An O atom (in C10H10LaO3; bonded to O and C; one of 2 alike) of the adsorbed product of the step O-La(C5H5)2* + O3 → O-La(C5H5)(C5H5O3)* (earlier: LaCp3 binds at O-H and loses Cp as CpH) on (101) surface of α-cristobalite SiO2 with a single-silanol density of 4.9 nm⁻² (at a coverage of 0.61/nm²) was studied in r2SCAN+rVV10 (remark: the product may have lower forms), where its bond length d(O-O) equals 1.43 angstrom, its bond length d(O-C) equals 1.45 angstrom and its height above the topmost non-hydrogen atom of the adsorbate-free surface equals 1.8 angstrom.